DFT results

[GGA-PBEsol] HfZrB4 in Immm (remark: doubtful: it includes the strain energy of another functional's geometry): alloy formation enthalpy from the P6/mmm parent compounds HfB2 and ZrB2 = -0.165 meV per atom